First-principles data

A nitrogen atom occupying a phosphorus lattice site paired with an oxygen atom occupying a phosphorus lattice site in 3C-gallium phosphide (charge +1, Cs symmetry, local vibrational mode: the 6th highest of 6, in a phonon gap) was studied in r2SCAN meta-GGA (remark: its lab check passed, but had no case like this), where its Δω_harm (¹⁶O → ¹⁸O at the defect O) equals -9.6 cm^-1.
Within r2SCAN meta-GGA, O on As's site next to O on As's site in zinc-blende AlAs (F-43m) (charge +2, C2v symmetry, local vibrational mode: the highest of 10 found about its light atoms, shared by the defect's O and O) (remark: further local modes may be missing) is found to have a ¹⁶O → ¹⁸O isotope shift of the harmonic frequency (both defect O atoms substituted) of -22.1 cm^-1.
Within r2SCAN meta-GGA, arsenic on the boron site paired with the hydrogen interstitial in cubic boron arsenide (charge +1, C3v symmetry, local vibrational mode: the highest of 2, mainly a stretch of As-H) (remark: the cell may be too small) is found to have a change in harmonic wavenumber upon deuteration at the defect's H site of -596.4 cm^-1 and a harmonic H/D frequency ratio with the defect's H replaced by D of 1.407.
C on O's site next to a vacancy of O in HfO2 (Pca21) (charge -4, at a 3-fold site of O, C1 symmetry, local vibrational mode: the only one, mainly a stretch of Hf-C) was studied in r2SCAN meta-GGA (remark: its lab check passed, but had no case like this), where its harmonic isotopic shift Δν relative to ¹²C on ¹³C labeling of the defect's C atom equals -27.5 cm^-1.
Within r2SCAN meta-GGA, a nitrogen atom occupying a sulfur lattice site paired with a phosphorus atom occupying a sulfur lattice site in 2H-molybdenum disulfide (2H polytype, at the measured lattice, charge 0, C3v symmetry, local vibrational mode: the 2nd highest of 2) (remark: the structure may be metastable in r2SCAN) is found to have an isotopic shift in harmonic frequency on replacing the defect's ¹⁴N with ¹⁵N of -12.2 cm^-1.
Within r2SCAN meta-GGA, an yttrium atom occupying a zirconium lattice site paired with the hydrogen interstitial in zirconium silicate (ZrSiO4) (I41/amd, #141) (charge 0, C1 symmetry, local vibrational mode: the 3rd highest of 4, in a phonon gap) (remark: its lab check passed, but had no case like this; the structure may be metastable in r2SCAN) is found to have a harmonic isotopic shift on replacing ¹⁶O with ¹⁸O at a site 0.99 Å from the defect's H of -14.3 cm^-1.
Mg on B's site next to interstitial H in BN (F-43m) (charge 0, nearly C3v symmetry, local vibrational mode: the only one, mainly a stretch of N-H) was studied in r2SCAN meta-GGA, where its change in harmonic wavenumber upon deuteration at the defect's H site equals -977.2 cm^-1, its harmonic H/D frequency ratio with the defect's H replaced by D equals 1.370 and its harmonic wavenumber shift Δν for ¹⁵N-for-¹⁴N substitution at one nitrogen atom 0.99 Å from the defect's hydrogen equals -7.1 cm^-1.
Within r2SCAN meta-GGA, substitutional sulfur paired with the hydrogen interstitial in diamond-cubic germanium (Fd-3m, #227) (at the measured lattice, charge +1, C3v symmetry, local vibrational mode: the highest of 3, mainly a stretch of Ge-H) (remark: the cell may be too small) is found to have a change in harmonic wavenumber upon deuteration at the defect's H site of -613.6 cm^-1 and a harmonic H/D frequency ratio with the defect's H replaced by D of 1.405.
Within r2SCAN meta-GGA, a nitrogen atom occupying an oxygen lattice site paired with a nitrogen atom occupying an oxygen lattice site in theta-alumina (charge +2, at a 3-fold site of O, Ci symmetry, local vibrational mode: the only one, mainly a stretch of N-N) (remark: its lab check passed, but had no case like this) is found to have a ¹⁴N → ¹⁵N isotope shift of the harmonic frequency with both defect N atoms substituted of -50.8 cm^-1.
A silicon atom occupying a germanium lattice site paired with a silicon atom occupying a germanium lattice site in α-quartz germanium dioxide (charge 0, C1 symmetry, local vibrational mode: the 4th highest of 16) was studied in r2SCAN meta-GGA (remark: its lab check passed, but had no case like this; may lie within the host's longitudinal optical band), where its harmonic isotope shift for ²⁸Si → ³⁰Si at both Si atoms of the defect equals -7.3 cm^-1.
A magnesium atom occupying an aluminum lattice site paired with the hydrogen interstitial in rhombohedral lanthanum aluminate (R-3c, #167) (charge -2, C1 symmetry, local vibrational mode: the 2nd highest of 3) was studied in r2SCAN meta-GGA (remark: may depend on the cell's size and k-points), where its change in harmonic wavenumber upon deuteration at the defect's H site equals -313.9 cm^-1 and its harmonic H/D frequency ratio with the defect's H replaced by D equals 1.367.
Within r2SCAN meta-GGA, a magnesium atom occupying an indium lattice site paired with the hydrogen interstitial in zinc blende indium phosphide (charge 0, C3v symmetry, local vibrational mode: the 8th highest of 8, 2-fold degenerate, in a phonon gap) (remark: its lab check passed, but had no case like this; the cell may be too small) is found to have a change in harmonic wavenumber upon deuteration at the defect's H site of -3.5 cm^-1, a harmonic H/D frequency ratio with the defect's H replaced by D of 1.018 and a harmonic isotopic frequency shift on replacing ²⁴Mg with ²⁶Mg at the defect's Mg site of -1.6 cm^-1.